compound  case  theory  Arrhenius activation energy of silver diffusivity in the pristine bulk crystal from MD simulations using a DFT-corrected machine-learning potential [eV]
cubic trisilver phosphate  element: Ag, temperature: 600, vacancies: 0  PET-MAD corrected by r2SCAN, by classical dynamics  1.71